Simulation summary

Compound, Space group, System, Theory, Remark, Result
gaseous CH2FCH2F, -, "name: 1,2-difluoroethane", ωB97M-V//ωB97X-D3(BJ), -, vertical ionization energy 12.35 eV; adiabatic ionization energy 11.25 eV
Al3Nb, I4/mmm, "Ru on Al's site, the 2b Al site, D022 structure", r2SCAN + defect scattering theory, "not checked against measurements; only the initial slope, as a whole at.% may add far less", residual resistivity in the dilute limit (averaged over directions) 230 μΩ cm per at.%; residual resistivity in the dilute limit (along a) 275 μΩ cm per at.%; residual resistivity in the dilute limit (along c) 139 μΩ cm per at.%
the gas-phase dissociation Pd(OAc) → Pd + OAc, -, -, CCSD(T)//ωB97X-D3(BJ), not checked against measurements, bond dissociation energy at 0 K 3.02 eV
the reaction cyclo[C(CCH2)CHCHCHCH]* → cyclo[C(CCH2)CCHCHCH]* + H* on Ru/Si-terminated CsCl-type RuSi(110), -, -, r2SCAN+rVV10//rev-vdW-DF2, not checked against measurements, reaction energy (each species adsorbed separately) -0.10 eV
"polar o-phase ZrO₂ (Pca2_1) doped with Y on 6.25% of cation sites, with 1.56% of the O sites vacant for charge compensation and a further 1.56% vacant uncompensated", -, "stress-free, one quasi-random Zr30Y2O62 cell", DFT (PBEsol), not checked against measurements, Hill bulk modulus 200 GPa; Hill shear modulus 91 GPa
melt-quenched amorphous InGaZnO₄ (quench rate 270 K/ps), -, "O atom (bonded to 2 In, 1 Ga and 1 Zn; 3.92 Å from the defect) at interstitial H (charge +1; as a hydroxyl; nearest metals Zn at 2.4 Å, Zn at 2.5 Å, Ga at 2.6 Å, In at 2.8 Å and Zn at 2.8 Å)", r2SCAN meta-GGA, such values missed their lab check; a learned potential made the glass; includes a lasting rearrangement of the glass, quadrupole coupling C_Q of ¹⁷O 3.08 MHz; field-gradient asymmetry η 0.46
aqueous [NiCl2(H2O)4], -, "octahedral, triplet", ωB97M-V/SMD//B3LYP-D4 with no outer waters, -, Wiberg bond order from Ni to Cl 0.27; lowest Wiberg bond order from Ni to water 0.14; highest Wiberg bond order from Ni to water 0.15
bare (0001) face of ruthenium, -, "tetrakis(dimethylamido)hafnium adsorbed on a full inhibitor layer of aniline (bound by aniline → C6H6N* + ½ H2; 1.9 per nm²), 1.57 nm² cell, gas at 10 Pa", transition-state theory on optB88-vdW//r2SCAN+rVV10, not checked against measurements; with estimated vibrations, "log10 of the equilibrium fractional coverage by the intact molecule, ignoring reactions (250 °C) -7.2"
substitutional P on Ni sites at the NiAl(110)/3C-SiC(111) interface (Si-terminated SiC), -, "one solute atom per 1.16 nm², matched at 10:14 surface cells, rotated by 10.9°, SiC strained by 1.4% and -0.6%", RPBE, "not checked against measurements; an idealized interface, with no sites tried inside the SiC", segregation energy from a substitutional site in bulk NiAl (negative if bound) (most stable site) -1.34 eV
Rh(CH2CHCH2)(CO)2 adsorbed on Rh(111), -, -, optB88-vdW//rev-vdW-DF2, the same calculation in rev-vdW-DF2 missed its lab check on binding energies, harmonic free energy of adsorption at 10 Pa (200 °C) -1.81 eV; harmonic free energy of adsorption at 10 Pa (300 °C) -1.52 eV; harmonic free energy of adsorption at 10 Pa (400 °C) -1.23 eV
the gas-phase dissociative electron attachment e⁻ + SnS → Sn⁻ + S, -, -, B2GP-PLYP-D3(BJ)//ωB97X-D3(BJ), not checked against measurements, thermochemical threshold energy at 0 K 3.75 eV
GeCl₄ on hydroxylated monoclinic HfO₂(1̄11) with 2.3 terminal and 2.3 bridging OH per nm², -, "coverage 0.76 per nm², intact", HSE06-D3//r2SCAN+rVV10, "not checked against measurements; at best metastable, as a reacted form is lower in r2SCAN+rVV10", adsorption energy (negative if bound) -1.65 eV
amorphous 2:2:1 indium-gallium-zinc oxide, -, "O atom (bonded to 2 Ga and 2 Zn; 3.06 Å from the defect) at interstitial H (charge -1; as a hydroxyl; nearest metals Zn at 2.3 Å, Zn at 2.4 Å, Ga at 2.7 Å, Zn at 2.7 Å and Ga at 2.7 Å)", LAK on r2SCAN geometries, "such values missed their lab check; a learned potential made the glass; the structure isn't a minimum in HSE06; metals trap two of the electrons, and in HSE06 such forms are almost never as stable as charge +1", quadrupole coupling C_Q of ¹⁷O -3.09 MHz
bare (111) face of platinum, -, "reaction MoCl5 → MoCl4* + Cl* at a full inhibitor layer of 3-hexyne (bound by hexyne → C6H9* + ½ H2; 3.0 per nm²), 1.67 nm² cell", r2SCAN+rVV10, "a surface atom is drawn up, over an unknown barrier; an unconfirmed saddle", reacting Mo-Cl distance at the transition state 2.37 Å; reacting Mo-Pt distance at the transition state 2.95 Å; reacting Cl-Pt distance at the transition state 3.30 Å
TiI₄ adsorbed on hydroxylated α-cristobalite SiO₂(101) with 4.9 single Si–OH groups per nm², -, "coverage 0.61 per nm², intact", r2SCAN+rVV10, -, deformation energy of the surface 0.16 eV; deformation energy of the adsorbate 0.46 eV; interaction energy of the deformed adsorbate and surface -1.35 eV; nonlocal dispersion term of the adsorption energy -0.44 eV; zero-point energy change on adsorption 0.01 eV; highest harmonic wavenumber of the adsorbate 309 cm-1
Cu, "Fm3̄m, no. 225", "pair of substitutional fluorine (replacing copper) and interstitial nitrogen atoms, 108-site supercell, 2.62 Å apart, sharing no host neighbours, N beside 5 Cu", r2SCAN meta-GGA, not checked against measurements, binding energy (positive if they attract) 0.337 eV